Calculated properties

At the DFT (r2SCAN) level, BaSrMnTe3 (space group Cmcm) shows a mean spins with what they induce (Mn) of 4.93 μB.

At the r²SCAN+U level, Li4BiCoO6 (space group C2) shows a mean Bader basin volume (Li) of 3.0 Å³, a mean Bader basin volume (Bi) of 12.2 Å³, a mean Bader basin volume (Co) of 7.2 Å³ and a mean Bader basin volume (O) of 13.5 Å³.